At the DFT-r2SCAN level, an Zn atom occupying an Pd site in amorphous Pd80Si20 (mean value over the sites sampled) (remark: not checked against measurements; a learned potential made the glass; some hops end in hardly any well; only 2 sites gave a value; sites were chosen for an easy hop of the host's atom) shows an Em (hop into adjacent Pd vacancy) of 0.16 eV.